CaLuS₂ (R-3m, rhombohedral) by PET-OMat-S (machine-learned potential) → lowest optical phonon at the zone centre (negative if imaginary) 141.9 cm⁻¹
AlIr₂Mn (Fm-3m, cubic), constrained to the MnCo₂Al lattice by PBEsol → lowest optical phonon at the zone centre (negative if imaginary) 222.7 cm⁻¹
GaLi₂Te₄Tl (I-4, tetragonal), [001] axis strained by +2%, remaining dimensions unchanged by r2SCAN → lowest optical phonon at the zone centre (negative if imaginary) 41.93 cm⁻¹, mean electronic relative permittivity 7.795, long-wavelength refractive index (mean over directions) 2.792
ZrRuAl2 (F-43m) by LDA → lowest optical phonon at the zone centre (negative if imaginary) 163.2 cm⁻¹
CeO₄Sn (P4/mmm, tetragonal), -4.5% (001) biaxial strain by rev-vdW-DF2 → lowest optical phonon at the zone centre (negative if imaginary) -304.9 cm⁻¹
As₂Ga₃InP₂ (Cm, monoclinic) by PBEsol → lowest optical phonon at the zone centre (negative if imaginary) 57.07 cm⁻¹
Ge₃MgS₂Se₂ (R-3m, rhombohedral) by r2SCAN → lowest optical phonon at the zone centre (negative if imaginary) -88.91 cm⁻¹
Co₂FeGa (Fm-3m, cubic), [111] axis strained by +1.5%, remaining dimensions unchanged by PBEsol → lowest optical phonon at the zone centre (negative if imaginary) 207.0 cm⁻¹